r²SCAN gives Sc at the Σ5 (210)[001] symmetric tilt grain boundary in bcc Mo (one solute atom per 0.89 nm²) (remark: only its sign was checked against measurements) a Rice-Wang change in work of separation per solute atom, solute left in its as-cleaved position (negative if embrittling) of -0.58 eV and a W_sep(segregated) − W_sep(clean), as-cleaved solute position of -0.10 J m⁻². r²SCAN predicts that In segregant at the Al-terminated Rh(111)/α-Al₂O₃(0001) coincidence interface (Γ = 1/0.75 atoms/nm², 3:1 interface supercell, twisted by 30°, Al₂O₃ lattice strained -2.2% and -2.2%) (remark: this method missed its lab check; an idealized interface, with no sites tried inside the Al2O3; the cell's two interfaces act on each other across the thin layer; a lower structure may exist; a lower, rearranged form isn't counted; the host has moments that may be an artifact) has a ΔW_sep per solute atom (Rice-Wang), solute on the Rh fracture surface, negative for embrittlement of -1.06 eV and a solute-induced change in work of separation, with the solute on the Rh side after fracture of -0.23 J m⁻². RPBE predicts that Mo segregated to the coincidence interface between Ru(0001) and TiN(001) (Γ = 1/1.01 atoms/nm², 16:11 interface supercell, twisted by 4.3°, TiN lattice strained 3.1% and -0.2%) (remark: the same calculation in r2SCAN missed its lab check; an idealized interface, with no sites tried inside the TiN) has a Rice-Wang embrittlement energy per solute atom, signed negative for embrittlers and positive for cohesion enhancers, solute ending up on the TiN fracture surface of 4.34 eV. r²SCAN predicts that Pd at the Σ13 (510)[001] symmetric tilt grain boundary in fcc Cu (one solute atom per 0.98 nm²) (remark: only its sign was checked against measurements) has a Rice-Wang change in work of separation per solute atom, solute left in its as-cleaved position (negative if embrittling) of 0.40 eV and a W_sep(segregated) − W_sep(clean), as-cleaved solute position of 0.07 J m⁻². r²SCAN gives B at the coincidence interface of Cu(111) with β-Si3N4(0001) (one solute atom per 0.50 nm², matched at 9:1 surface cells, rotated by 0°, Si3N4 strained by -0.3% and -0.3%) (remark: this method missed its lab check; an idealized interface, with no sites tried inside the Si3N4; the fracture surfaces are metastable; may not be fully relaxed; the conductor would break within itself first; holds only for this coverage, as the guest rebuilds the face; includes a transfer of charge that parted faces wouldn't have) a Rice-Wang embrittlement energy per solute atom, signed negative for embrittlers and positive for cohesion enhancers, solute ending up on the Si₃N₄ fracture surface of -2.02 eV and a ΔW_sep (solute on the Si₃N₄ fracture surface) of -0.65 J m⁻². PBEsol predicts that interstitial O at the coincidence interface of Si-terminated CoSi2(111) with β-Si3N4(0001) (one solute atom per 0.49 nm², matched at 4:1 surface cells, rotated by 0°, Si3N4 strained by -1.2% and -1.2%) (remark: the same calculation in r2SCAN missed its lab check; an idealized interface, with no sites tried inside the Si3N4; depends on the coverage, as the cell is narrow; the fracture surfaces are metastable; includes a transfer of charge that parted faces wouldn't have) has a Rice-Wang embrittlement energy per solute atom, signed negative for embrittlers and positive for cohesion enhancers, solute ending up on the Si₃N₄ fracture surface of 1.75 eV. RPBE predicts that Al at the Σ5 (210)[001] symmetric tilt grain boundary in bcc W (one solute atom per 0.90 nm²) (remark: only its sign in r2SCAN was checked against measurements) has a solute-induced change in the work of separation per solute atom in the Rice-Wang model, lowest-energy site on either fracture surface (negative = embrittling) of -1.05 eV. PBEsol predicts that Co solute at the CSL-matched Cu(111)‖Mo(110) interface (areal solute density 1/1.11 nm⁻², commensurate 10:8 surface cells, θ = 5.3°, ε(Mo) = 0.3%, -1.7%) (remark: the same calculation in r2SCAN missed its lab check; an idealized interface, with no sites tried inside the Mo; the conductor would break within itself first) has a ΔW_sep per solute atom (Rice-Wang), solute on the Cu fracture surface, negative for embrittlement of 0.42 eV. RPBE gives Cu at a Σ = 5 (001) twist boundary in fcc Al (area per solute atom of 0.80 nm²) (remark: only its sign in r2SCAN was checked against measurements) a solute-induced change in the work of separation per solute atom in the Rice-Wang model, lowest-energy site on either fracture surface (negative = embrittling) of 0.21 eV. r²SCAN predicts that interfacial F in the coincidence cell of Cu(111) on Ta-terminated trigonal Ta₂N(0001) (Γ = 1/0.72 atoms/nm², 13:9 interface supercell, twisted by 13.9°, Ta₂N lattice strained -1.2% and -1.2%) (remark: this method missed its lab check; an idealized interface, with no sites tried inside the Ta2N; the conductor would break within itself first) has a ΔW_sep per solute atom (Rice-Wang), solute on the Cu fracture surface, negative for embrittlement of -1.26 eV and a solute-induced change in work of separation, with the solute on the Cu side after fracture of -0.28 J m⁻². r²SCAN predicts that interstitial N at the (114)[1-10] symmetric tilt grain boundary in C11b MoSi2 (one solute atom per 0.81 nm²) (remark: not checked against measurements; the host has moments that may be an artifact; the fracture surfaces are metastable) has a Rice-Wang change in work of separation per solute atom, solute left in its as-cleaved position (negative if embrittling) of -1.72 eV, a W_sep(segregated) − W_sep(clean), as-cleaved solute position of -0.34 J m⁻² and a bulk-to-free-surface segregation energy of an interstitial solute in MoSi₂, solute left as cleaved (negative ⇒ segregation favoured) of -4.31 eV. RPBE predicts that arsenic segregated at the Mo(001)∥TiN(001) coincidence interface (Γ = 1/0.79 atoms/nm², 8:9 interface supercell, twisted by 45°, TiN lattice strained -0.7% and -0.7%) (remark: the same calculation in r2SCAN missed its lab check; an idealized interface, with no sites tried inside the TiN) has a ΔW_sep per solute atom (Rice-Wang), solute on the Mo fracture surface, negative for embrittlement of -1.40 eV.